compound & space group & case & functional & result & lab value \\
\hline
PdAl4Si & R-3m, #166 & - & r²SCAN & E_form -0.31 eV per atom & - \\
Ag2HgSnTeSe3 & P1, #1 & - & HSE06 & calculated band gap 0.43 eV & - \\
ordered AgIn0.5Al0.5SeS & C2, #5 & - & r²SCAN & net magnetization 0.00 μB per atom & - \\
MgZn7O8 & P3m1 & gap: HSE06, wavelength: 532, thickness: 500 & an independent-particle absorption spectrum (r²SCAN, shifted to HSE06's gap) & calculated energy of the absorption threshold above the fundamental gap 0.01 eV; refractive index at 532 nm 2.00; birefringence value (Δn) at λ = 532 nm 0.003 & - \\
Tl7Pb5 & Pmm2 & - & the Boltzmann equation for a metal (r²SCAN, scaled by Ziman's formula, with PBEsol's spin-orbit correction) & r2SCAN Ziman electron-phonon resistivity at 77 K, SOC-corrected where applicable 14.80 micro-ohm cm & - \\
Sr6ZrO8 & Fm-3m, #225 & - & r²SCAN & mean linear thermal expansion coefficient at 300 K within the full quasi-harmonic approximation (r2SCAN) 11.4 ppm/K; fraction of the positive contribution to thermal expansion canceled by modes with negative Grüneisen parameters at 300 K (r2SCAN) 2 % & - \\
Zn2PbGeAs4 & I-4, #82 & - & r²SCAN & r2SCAN BTE mean free path Λ50 at 50% thermal conductivity accumulation at 300 K 195.6 nm; Γ_4ph/Γ_total of heat-carrying phonons at 300 K (r2SCAN, BTE) 8.1 % & - \\
Sr3Ge2N2 & P21/m, #11 & - & Meep, on r²SCAN & 248 nm extinction ratio as a wire-grid polarizer 20.9 dB; wire-grid transmittance T at λ = 248 nm 44 % & - \\
ordered Ge0.25Si0.75Te & R3m, #160 & - & r²SCAN+rVV10 & D_calc 5.43 g/cc; signed distance to the hull of all other phases (positive above) 251 meV/atom; cohesion energy 3.40 eV per atom & - \\
CaSc2Te4 & C2/m, #12 & - & r²SCAN & bulk modulus K 33 GPa & - \\
Ta5Se2 & I4/mmm, #139 & (001) surface plane & r²SCAN+rVV10 & γ_surf 0.27 J/m^2 & - \\
YCr2SbO8 & P21, #4 & - & r²SCAN+U & net magnetization 0.17 μB per atom & - \\
Mg3Nb6O11 & P-3m1, #164 & gap: own, wavelength: 532, pitch: 239, height: 266 & r²SCAN, with independent particles & refractive index n of the film at 532 nm 3.77; optical constant k of the film at 532 nm 1.53 & - \\
Zn3In2Te6 & R3, #146 & - & HSE06 & calculated band gap 1.56 eV & - \\
AgIn2AsTe2 & I-4m2, #119 & - & Boltzmann equation in r²SCAN & fraction of the phonon thermal conductivity carried by interband tunneling at 300 K (r2SCAN BTE) 2.90 %; average frequency-normalised phonon linewidth at 300 K (Boltzmann transport, r2SCAN) 3.19 % & - \\
CuZn2GaTe4 & I-42m & (110) surface & r²SCAN+rVV10 & γ_surf 0.47 J/m^2 & - \\
zinc-blende GaP & F-43m & - & r²SCAN+rVV10 & D_calc 4.16 g/cc; signed distance to the hull of all other phases (positive above) -433 meV/atom; cohesion energy 3.80 eV per atom & density = 4.13 g/cm³ (zincblende, 300 K), cohesive energy = 163 kcal/mol \\
Ca3Ga2Ge3O12 & Ia-3d, #230 & - & r²SCAN with independent particles and HSE06's gap & Abbe number (νd) 50.5 & - \\
ZnAlPS & R3m, #160 & - & HSEsol & static k value 9.0 & - \\
3R-AgScO2 & - & - & Meep, on r²SCAN with the gap of HSE06 & 193 nm extinction ratio as a wire-grid polarizer 34.7 dB; wire-grid transmittance T at λ = 193 nm 29 % & - \\
LiC6 & P6/mmm & wavelength: 633, thickness: 10 & r²SCAN & smallest principal plasma frequency ħω_p 2.79 eV; Ep,mid/Ep,max of the three principal plasma energies 1; optical transmission window width above the lowest-energy plasmon 0.15 eV; optical reflectivity at a wavelength of 633 nm 63 %; Q_LSP (−ε′/ε″) at 633 nm 9.61; lightness L* 82 & - \\
ThB12 & Fm-3m & element: Th & r²SCAN, harmonic & one-dimensional root-mean-square displacement of thorium at 298 K from r2SCAN 0.043 Å & - \\
TaCrB4 & P6/mmm, #191 & - & r²SCAN & net magnetization 0.00 μB per atom & - \\
BaPtBi & P-6m2, #187 & - & r²SCAN & net magnetization 0.00 μB per atom & - \\